DFT results

| compound | symmetry | case | theory | result | experiment |
|---|---|---|---|---|---|
| tetragonal Cs2GeCl5Br | I4mm | -0.8% uniaxial deformation along [110] | PBEsol+D3 | calculated smallest direct gap 1.251 eV | - |
| monoclinic Al2Te3 (aluminum telluride) | Cc | under 1.5 GPa | TPSSh | calculated smallest direct gap 2.125 eV | Al2Te3 (wurtzite, P63mc) at ambient pressure: optical gap = 2.2 eV (300 K) |
| half-Heusler ZrPtPb | - | fixed ZrPtSn cell | DFT-HSE06 | calculated smallest direct gap 2.107 eV | - |
| rhombohedral Cd4ZnS3Te2 | R3m | - | HISS+SOC | calculated smallest direct gap 0.640 eV; hole mass (harmonic mean over directions) 0.260 m_e | - |